[r2SCAN+rVV10] amorphous-phase HfAl2O5, one H2 molecule (remark: not checked against measurements; a learned potential made the glass; for the intact gas, which may also react with the glass): solution energy at the lowest site (from the free gas, negative if bound, median over 5 cells) = 0.24 eV, solution energy at the lowest site with zero-point energy (from the free gas, negative if bound, median over 5 cells) = 0.42 eV
[r2SCAN+rVV10] amorphous GeS2, one HCl molecule (remark: not checked against measurements; a learned potential made the glass; for the intact gas, which may also react with the glass): solution energy at the lowest site (from the free gas, negative if bound, median over 5 cells) = -0.44 eV, solution energy at the lowest site with zero-point energy (from the free gas, negative if bound, median over 5 cells) = -0.40 eV
[rev-vdW-DF2 on r2SCAN+rVV10 geometries] amorphous-phase ZrSiO4, one H2 molecule (remark: not checked against measurements; a learned potential made the glass): solution energy at the lowest site (from the free gas, negative if bound, median over 5 cells) = -0.04 eV
[PBE0-D3(BJ) on r2SCAN+rVV10 geometries] amorphous-phase Na2Si2O5, one H2 molecule (remark: not checked against measurements; a learned potential made the glass): solution energy at the lowest site (from the free gas, negative if bound, median over 5 cells) = -0.19 eV
[rev-vdW-DF2 on r2SCAN+rVV10 geometries] amorphous InGaZnO4, one N2 molecule (remark: not checked against measurements; a learned potential made the glass): solution energy at the lowest site (from the free gas, negative if bound, median over 5 cells) = 1.33 eV